| compound | case | method | remark | result |
|---|---|---|---|---|
| Si (Fd-3m) with Tl on 3.12% of the Si sites (1.5×10²¹ cm⁻³) | periodic array of neutral dopants, at the undoped r2SCAN lattice, no spin-orbit coupling | r²SCAN | not checked against measurements | shift on doping of the lowest level into which the valence band edge splits -0.800 eV; spectral weight of the lowest level into which the valence band edge splits 18 %; shift on doping of the second-lowest level into which the valence band edge splits 0.356 eV; spectral weight of the second-lowest level into which the valence band edge splits 77 % |
| InP (F-43m) with Ge on 3.12% of the P sites (6.1×10²⁰ cm⁻³) | periodic array of neutral dopants, at the undoped r2SCAN+rVV10 lattice, no spin-orbit coupling | TASK on r2SCAN geometries | not checked against measurements | shift on doping of the lowest level into which the valence band edge splits -0.497 eV; spectral weight of the lowest level into which the valence band edge splits 15 %; shift on doping of the second-lowest level into which the valence band edge splits 0.192 eV; spectral weight of the second-lowest level into which the valence band edge splits 84 % |
| 3C-SiC (F-43m) with N on 6.25% of the Si sites (3.0×10²¹ cm⁻³) | periodic array of neutral dopants, at the undoped r2SCAN lattice, site symmetry 3m, no spin-orbit coupling | TASK on r2SCAN geometries | not checked against measurements; the valence band edge is ill-defined | shift on doping of the lowest level into which the valence band edge splits (minority spin) -1.022 eV; spectral weight of the lowest level into which the valence band edge splits (minority spin) 8 %; shift on doping of the second-lowest level into which the valence band edge splits (minority spin) 0.002 eV; spectral weight of the second-lowest level into which the valence band edge splits (minority spin) 62 %; shift on doping of the third-lowest level into which the valence band edge splits (minority spin) 0.824 eV; spectral weight of the third-lowest level into which the valence band edge splits (minority spin) 22 % |
| Hf-substituted InGaZnO$_4$ (R3m, 25% of the Zn sublattice, 3.1×10²¹ cm⁻³) | Ga and Zn on separate crystal planes, periodically arranged neutral dopants, cell fixed to the undoped r2SCAN one, spin-orbit interaction omitted | r²SCAN | not checked against measurements; the valence band edge is ill-defined | shift on doping of the lowest level into which the valence band edge splits -2.369 eV; spectral weight of the lowest level into which the valence band edge splits 9 %; shift on doping of the second-lowest level into which the valence band edge splits -1.140 eV; spectral weight of the second-lowest level into which the valence band edge splits 22 %; shift on doping of the third-lowest level into which the valence band edge splits -0.503 eV; spectral weight of the third-lowest level into which the valence band edge splits 30 % |
| SiC (polytype 3C, space group F-43m, dopant Sn, Si-site dopant occupancy 3.7%, concentration 1.8×10²¹ cm⁻³) | periodic dopants in charge state q = 0, undoped lattice parameters from r2SCAN, w/o SOC | r²SCAN | not checked against measurements | shift on doping of the lowest level into which the valence band edge splits -0.526 eV; spectral weight of the lowest level into which the valence band edge splits 9 %; shift on doping of the second-lowest level into which the valence band edge splits 0.059 eV; spectral weight of the second-lowest level into which the valence band edge splits 88 % |
| B-substituted 4H-SiC (P63mc, dopant concentration 7.6×10²⁰ cm⁻³, 1.56% of C positions) | dopants: neutral and periodic, site: quasi-cubic, neighbors: 4 Si, lattice: undoped r2SCAN, site symmetry: 3m, SOC: off | r²SCAN | not checked against measurements; another form is close in energy, and other methods may prefer it; its carriers are neither clearly free nor bound; the valence band edge is ill-defined | shift on doping of the lowest level into which the valence band edge splits (minority spin) -0.208 eV; spectral weight of the lowest level into which the valence band edge splits (minority spin) 40 %; shift on doping of the second-lowest level into which the valence band edge splits (minority spin) 0.254 eV; spectral weight of the second-lowest level into which the valence band edge splits (minority spin) 59 % |
| β-Ga2O3 (C2/m) with Se on 2.78% of the O sites (1.6×10²¹ cm⁻³) | periodic array of neutral dopants, site beside 3 Ga (1 of them tetrahedral), at the undoped r2SCAN lattice, no spin-orbit coupling | r²SCAN | not checked against measurements | shift on doping of the lowest level into which the valence band edge splits -0.132 eV; spectral weight of the lowest level into which the valence band edge splits 59 %; shift on doping of the second-lowest level into which the valence band edge splits -0.074 eV; spectral weight of the second-lowest level into which the valence band edge splits 11 %; shift on doping of the third-lowest level into which the valence band edge splits 0.777 eV; spectral weight of the third-lowest level into which the valence band edge splits 15 % |
| bulk GaN (P63mc) in which zinc occupies 6.25% of the gallium positions (impurity density 2.7×10²¹ cm⁻³) | periodic dopants in charge state q = 0, undoped lattice parameters from r2SCAN, w/o SOC | r²SCAN | not checked against measurements | shift on doping of the lowest level into which the valence band edge splits (minority spin) -0.258 eV; spectral weight of the lowest level into which the valence band edge splits (minority spin) 30 %; shift on doping of the second-lowest level into which the valence band edge splits (minority spin) 0.337 eV; spectral weight of the second-lowest level into which the valence band edge splits (minority spin) 67 % |
| GaAs (space group F-43m) doped with 3.4×10²⁰ cm⁻³ Ge occupying 1.56% of the As sublattice | periodic dopants in charge state q = 0, undoped lattice parameters from r2SCAN, w/o SOC | TASK on r2SCAN geometries | not checked against measurements | shift on doping of the lowest level into which the valence band edge splits -0.451 eV; spectral weight of the lowest level into which the valence band edge splits 7 %; shift on doping of the second-lowest level into which the valence band edge splits 0.088 eV; spectral weight of the second-lowest level into which the valence band edge splits 92 % |
| Ti-substituted InGaZnO$_4$ (R3m, 25% of the Zn sublattice, 3.1×10²¹ cm⁻³) | Ga and Zn on separate crystal planes, periodically arranged neutral dopants, cell fixed to the undoped r2SCAN one, spin-orbit interaction omitted | HSE06 on r2SCAN geometries | not checked against measurements; dopant states pin the Fermi level, so the carrier count is an estimate; the valence band edge is ill-defined | shift on doping of the lowest level into which the valence band edge splits (majority spin) -2.018 eV; spectral weight of the lowest level into which the valence band edge splits (majority spin) 10 %; shift on doping of the second-lowest level into which the valence band edge splits (majority spin) -0.941 eV; spectral weight of the second-lowest level into which the valence band edge splits (majority spin) 24 %; shift on doping of the third-lowest level into which the valence band edge splits (majority spin) -0.714 eV; spectral weight of the third-lowest level into which the valence band edge splits (majority spin) 10 % |
| La-doped In$_2$O$_3$ (Ia-3, 6.25% of In sites substituted, 1.9×10²¹ cm⁻³) | dopants: neutral and periodic, site neighbors: 6 O, lattice: undoped r2SCAN, site symmetry: 2, SOC: off | TASK on r2SCAN geometries | not checked against measurements; another form is close in energy, and other methods may prefer it | shift on doping of the lowest level into which the valence band edge splits -0.141 eV; spectral weight of the lowest level into which the valence band edge splits 19 %; shift on doping of the second-lowest level into which the valence band edge splits -0.059 eV; spectral weight of the second-lowest level into which the valence band edge splits 39 %; shift on doping of the third-lowest level into which the valence band edge splits 0.015 eV; spectral weight of the third-lowest level into which the valence band edge splits 34 % |
| 4H-SiC:In (P63mc, [In] = 3.0×10²¹ cm⁻³, 6.25% of C sites) | ordered array of neutral impurities on hexagonal (h) sites, 4 nearest-neighbor Si, pure host's r2SCAN lattice, local symmetry 3m, spin-orbit coupling neglected | HSE06 on r2SCAN geometries | not checked against measurements; another form is close in energy, and other methods may prefer it | shift on doping of the lowest level into which the valence band edge splits (majority spin) -0.321 eV; spectral weight of the lowest level into which the valence band edge splits (majority spin) 71 %; shift on doping of the second-lowest level into which the valence band edge splits (majority spin) 4.180 eV; spectral weight of the second-lowest level into which the valence band edge splits (majority spin) 10 % |
| bulk GaN (P63mc) in which magnesium occupies 6.25% of the gallium positions (impurity density 2.7×10²¹ cm⁻³) | periodic dopants in charge state q = 0, undoped lattice parameters from r2SCAN, w/o SOC | LAK on r2SCAN geometries | not checked against measurements | shift on doping of the lowest level into which the valence band edge splits (minority spin) -0.272 eV; spectral weight of the lowest level into which the valence band edge splits (minority spin) 15 %; shift on doping of the second-lowest level into which the valence band edge splits (minority spin) 0.162 eV; spectral weight of the second-lowest level into which the valence band edge splits (minority spin) 82 % |
| H-substituted InGaZnO$_4$ (R3m, 6.25% of the O sublattice, 3.1×10²¹ cm⁻³) | crystal with Ga and Zn in separate layers, periodic array of neutral dopants, site beside 1 Ga and 3 Zn, at the undoped r2SCAN lattice, no spin-orbit coupling | TASK on r2SCAN geometries | not checked against measurements | shift on doping of the lowest level into which the valence band edge splits -0.322 eV; spectral weight of the lowest level into which the valence band edge splits 58 %; shift on doping of the second-lowest level into which the valence band edge splits 6.366 eV; spectral weight of the second-lowest level into which the valence band edge splits 8 % |
| β-phase Ga$_2$O$_3$ (C2/m) at a doping level of 3.2×10²¹ cm⁻³ (Tl substituting for 8.33% of the Ga atoms) | ordered array of neutral impurities, 6 nearest-neighbor O, pure host's r2SCAN lattice, local symmetry C$_s$, spin-orbit coupling neglected | r²SCAN | not checked against measurements | shift on doping of the lowest level into which the valence band edge splits -0.291 eV; spectral weight of the lowest level into which the valence band edge splits 11 %; shift on doping of the second-lowest level into which the valence band edge splits -0.007 eV; spectral weight of the second-lowest level into which the valence band edge splits 77 % |
| In2O3 (Ia-3) with H on 4.17% of the O sites (1.9×10²¹ cm⁻³) | periodic array of neutral dopants, at the undoped r2SCAN lattice, no spin-orbit coupling | r²SCAN | not checked against measurements | shift on doping of the lowest level into which the valence band edge splits -0.101 eV; spectral weight of the lowest level into which the valence band edge splits 32 %; shift on doping of the second-lowest level into which the valence band edge splits -0.011 eV; spectral weight of the second-lowest level into which the valence band edge splits 59 % |
| bulk ZnO (P63mc) in which lanthanum occupies 6.25% of the zinc positions (impurity density 2.6×10²¹ cm⁻³) | periodic dopants in charge state q = 0, undoped lattice parameters from r2SCAN, w/o SOC | LAK on r2SCAN geometries | not checked against measurements | shift on doping of the lowest level into which the valence band edge splits -0.577 eV; spectral weight of the lowest level into which the valence band edge splits 9 %; shift on doping of the second-lowest level into which the valence band edge splits 0.046 eV; spectral weight of the second-lowest level into which the valence band edge splits 73 % |
| 4H-SiC (P63mc) with B on 0.781% of the C sites (3.8×10²⁰ cm⁻³) | periodic array of neutral dopants, site beside 4 Si (quasi-cubic), at the undoped r2SCAN lattice, site symmetry 3m, no spin-orbit coupling | r²SCAN | not checked against measurements; another form is close in energy, and other methods may prefer it; its carriers are neither clearly free nor bound; the valence band edge is ill-defined | shift on doping of the lowest level into which the valence band edge splits (majority spin) -0.090 eV; spectral weight of the lowest level into which the valence band edge splits (majority spin) 44 %; shift on doping of the second-lowest level into which the valence band edge splits (majority spin) 0.160 eV; spectral weight of the second-lowest level into which the valence band edge splits (majority spin) 51 % |
| InGaZnO4 (R3m) with S on 6.25% of the O sites (3.1×10²¹ cm⁻³) | crystal with Ga and Zn in separate layers, periodic array of neutral dopants, site beside 1 Ga and 3 Zn, at the undoped r2SCAN lattice, site symmetry 3m, no spin-orbit coupling | TASK on r2SCAN geometries | not checked against measurements; another form is close in energy, and other methods may prefer it | shift on doping of the lowest level into which the valence band edge splits -0.546 eV; spectral weight of the lowest level into which the valence band edge splits 15 %; shift on doping of the second-lowest level into which the valence band edge splits 0.364 eV; spectral weight of the second-lowest level into which the valence band edge splits 64 % |
| InGaZnO4 (R3m) with Y on 25% of the Zn sites (3.1×10²¹ cm⁻³) | crystal with Ga and Zn in separate layers, periodic array of neutral dopants, at the undoped r2SCAN lattice, no spin-orbit coupling | TASK on r2SCAN geometries | not checked against measurements; the valence band edge is ill-defined | shift on doping of the lowest level into which the valence band edge splits -0.996 eV; spectral weight of the lowest level into which the valence band edge splits 21 %; shift on doping of the second-lowest level into which the valence band edge splits -0.540 eV; spectral weight of the second-lowest level into which the valence band edge splits 50 % |
| 2H-WSe$_2$ (space group P63/mmc) with N replacing 2.08% of the Se atoms (6.7×10²⁰ cm⁻³) | non-SOC calculation, bulk layered phase, ordered array of charge-neutral dopants, undoped lattice constants from r2SCAN+rVV10 | TASK on r2SCAN+rVV10 geometries | not checked against measurements; its carriers are neither clearly free nor bound; the valence band edge is ill-defined | shift on doping of the lowest level into which the valence band edge splits (minority spin) -0.482 eV; spectral weight of the lowest level into which the valence band edge splits (minority spin) 26 %; shift on doping of the second-lowest level into which the valence band edge splits (minority spin) 0.268 eV; spectral weight of the second-lowest level into which the valence band edge splits (minority spin) 70 % |
| InP:Si (F-43m, [Si] = 1.2×10²¹ cm⁻³, 6.25% of the P sublattice) | ordered neutral dopants, r2SCAN+rVV10 lattice parameters of the pristine host, spin-orbit coupling neglected | HSE06 on r2SCAN geometries | not checked against measurements | shift on doping of the lowest level into which the valence band edge splits -0.675 eV; spectral weight of the lowest level into which the valence band edge splits 10 %; shift on doping of the second-lowest level into which the valence band edge splits 0.248 eV; spectral weight of the second-lowest level into which the valence band edge splits 89 % |
| ZnO (P63mc) with F on 1.39% of the O sites (5.9×10²⁰ cm⁻³) | periodic array of neutral dopants, at the undoped r2SCAN lattice, no spin-orbit coupling | r²SCAN | not checked against measurements | shift on doping of the lowest level into which the valence band edge splits -0.257 eV; spectral weight of the lowest level into which the valence band edge splits 10 %; shift on doping of the second-lowest level into which the valence band edge splits 0.010 eV; spectral weight of the second-lowest level into which the valence band edge splits 87 % |
| ZnO (P63mc) with S on 6.25% of the O sites (2.6×10²¹ cm⁻³) | periodic array of neutral dopants, at the undoped r2SCAN lattice, no spin-orbit coupling | TASK on r2SCAN geometries | not checked against measurements | shift on doping of the lowest level into which the valence band edge splits -0.156 eV; spectral weight of the lowest level into which the valence band edge splits 32 %; shift on doping of the second-lowest level into which the valence band edge splits 0.311 eV; spectral weight of the second-lowest level into which the valence band edge splits 57 % |